Computed values

- RbPtPaTe<sub>3</sub> (space group Cmcm, no. 63): r2SCAN+rVV10 nearest-neighbour Pt–Te distance 2.67 Å, nearest-neighbour Pa–Te distance 2.98 Å, nearest-neighbour Rb–Te distance 3.60 Å
- Y<sub>4</sub>Ni<sub>4</sub>Al (space group C2/m, no. 12): r²SCAN nearest-neighbour Ni–Al distance 2.44 Å, smallest nickel–nickel separation d<sub>min</sub> 2.45 Å, nearest-neighbour Y–Ni distance 2.86 Å
- Na2CeNiF8 (space group P-1): r2SCAN+U nearest-neighbour Ni–F distance 1.96 Å, nearest-neighbour Ce–F distance 2.16 Å, nearest-neighbour Na–F distance 2.26 Å
- Sc<sub>3</sub>Co<sub>2</sub>Ru (space group P4/mmm, no. 123): r²SCAN nearest-neighbour Sc–Co distance 2.72 Å, nearest-neighbour Sc–Ru distance 2.75 Å
- Ba<sub>2</sub>Pt<sub>6</sub>CuSi (space group R-3m, no. 166): r²SCAN nearest-neighbour Pt–Si distance 2.43 Å, nearest-neighbour Pt–Cu distance 2.48 Å, nearest-neighbour Ba–Cu distance 3.08 Å
- Fr<sub>2</sub>U<sub>3</sub>S<sub>6</sub> (space group C2/m, no. 12): r2SCAN+rVV10 nearest-neighbour U–S distance 2.78 Å, nearest-neighbour Fr–S distance 3.59 Å
- Yb<sub>6</sub>Cl<sub>13</sub> (space group C2/c, no. 15): r²SCAN nearest-neighbour Yb–Cl distance 2.70 Å
- CsNpV<sub>2</sub>O<sub>8</sub> (space group C2/m, no. 12): r²SCAN nearest-neighbour V–O distance 1.61 Å, nearest-neighbour Np–O distance 2.09 Å, nearest-neighbour Cs–O distance 3.30 Å
- Ag<sub>3</sub>InTiTe<sub>4</sub> (space group P-43m, no. 215): r2SCAN+rVV10 nearest-neighbour Ti–Te distance 2.64 Å, nearest-neighbour Ag–Te distance 2.80 Å, nearest-neighbour In–Te distance 3.10 Å
- TaCoNi<sub>14</sub> (space group Amm2, no. 38): r²SCAN smallest nickel–nickel separation d<sub>min</sub> 2.46 Å, nearest-neighbour Co–Ni distance 2.47 Å, nearest-neighbour Ta–Ni distance 2.49 Å
- NaCr<sub>2</sub>Se<sub>4</sub> (space group P2/m, no. 10): r²SCAN nearest-neighbour Cr–Se distance 2.51 Å, nearest-neighbour Na–Se distance 2.98 Å
- Cu<sub>4</sub>AgIn (space group F-43m, no. 216): r²SCAN smallest copper–copper separation d<sub>min</sub> 2.46 Å, nearest-neighbour Cu–Ag distance 2.89 Å, nearest-neighbour Cu–In distance 2.89 Å